Calculated properties

ωB97X-D3(BJ) gives YCl$_{3}$ + Al(N(CH$_{3}$)$_{2}$)3 → Y(N(CH$_{3}$)$_{2}$)Cl$_{2}$ + Al(N(CH$_{3}$)$_{2}$)2Cl (ligand exchange, gas phase) a distance between the Y and Cl atoms of the reacting bond in the first reactant of 2.43 Å, a Mayer bond order of the reacting Y-Cl bond in the first reactant of 1.02, a Hirshfeld stockholder charge of the first reactant's yttrium atom of 0.87 e, a reacting Al-N bond distance in reactant 2 of 1.78 Å, a Mayer bond index for the Al-N bond that reacts in the second reactant of 1.11 and a Hirshfeld partial charge on the Al atom of the second reactant of 0.58 e. ωB97X-D3(BJ) gives an intermediate in the gas-phase formation of YHCl$_{2}$ and SiHCl$_{3}$ from YCl$_{3}$ and SiH$_{2}$Cl$_{2}$ via ligand exchange (singlet, with both the reactant and the product bonds) an Y–Cl distance (bond broken in the reaction) of 2.69 Å, an Y-Cl Mayer bond order (bond broken by the reaction) of 0.45, a Si–H distance (bond broken in the reaction) of 1.55 Å, a Si-H Mayer bond order (bond broken by the reaction) of 0.71, an Y-H internuclear distance for the bond formed in going from reactants to products of 2.19 Å and an yttrium-hydrogen bond order from Mayer analysis for the bond that the reaction forms of 0.21. ωB97X-D3(BJ) gives the product complex of the gas-phase protolysis YCl3 + HI → YCl2I + HCl (singlet) an Y–Cl distance (bond broken in the reaction) of 2.76 Å, an Y-Cl Mayer bond order (bond broken by the reaction) of 0.39, a H–I distance (bond broken in the reaction) of 2.57 Å, a H-I Mayer bond order (bond broken by the reaction) of 0.11, an Y-I internuclear distance for the bond formed in going from reactants to products of 2.82 Å and an yttrium-iodine bond order from Mayer analysis for the bond that the reaction forms of 0.88.